Calculated properties

Fe2IrPt8 in C2/m was studied in r2SCAN meta-GGA, where its on-site magnetic moment m_Fe equals 3.47 μ_B and its on-site magnetic moment m_Ir equals 0.32 μ_B.